Simulation summary

amorphous HfO2 with 6.7 OH per nm², carrying the product of Mo(CO)6 → Mo(CO)5* + CO, reaction Mo(CO)5* + H2 → Mo(CO)4(H2)* + CO, 1.19 nm² cell, gas at 10 Pa | transition-state theory on HSE06-D3(BJ)//r2SCAN+rVV10 (remark: not checked against measurements; one patch of a glass that a learned potential made; the ligand could probably leave far faster unaided) | Arrhenius activation energy of the reaction from the adsorbed state (250 °C) 1.16 eV | log10 of the rate constant of the reaction from the adsorbed state in s⁻¹ (250 °C) 4.2 | log10 of the reverse rate constant in s⁻¹ (250 °C) 11.1 | log10 of the reaction probability per collision (250 °C) -9.0
bare copper(111), reaction Ru(tmm)(CO)3 → Ru(tmm)(CO)2* + CO* (Ru(tmm)(CO)3 = tricarbonyl(trimethylenemethane)ruthenium) at a full inhibitor layer of 1-hexene (bound by BuCHCH2 → C6H11* + ½ H2; 2.7 per nm²), A = 1.48 nm², P = 10 Pa | transition-state theory on rev-vdW-DF2//r2SCAN+rVV10 (remark: not checked against measurements; from a constrained structure, not a true saddle; the inhibitors move aside, over an unknown barrier; the top may be a constrained point on the way into the layer; with estimated vibrations) | Arrhenius activation energy of the reaction from the adsorbed state (250 °C) 1.16 eV | log10 of the rate constant of the reaction from the adsorbed state in s⁻¹ (250 °C) 0.9 | log10 of the reverse rate constant in s⁻¹ (250 °C) 5.7 | log10 of the forward rate per site in s⁻¹, ignoring the reverse reaction (250 °C) -7.4